First-principles data

Compound; Space group; Case; Theory; Result
YAlTeO6; P-31c, #163; p-type conduction; HSE06 + spin-orbit coupling; "thermoelectric power at 600 K and a carrier density of 1e+18 cm⁻³ 840 μV/K; thermoelectric power at 600 K and a carrier density of 1e+19 cm⁻³ 642 μV/K; thermoelectric power at 600 K and a carrier density of 1e+20 cm⁻³ 444 μV/K; thermoelectric power at 600 K and a carrier density of 1e+21 cm⁻³ 248 μV/K"
La2MnC4; Ibam, #72; -; r²SCAN; Curie–Weiss temperature -857 K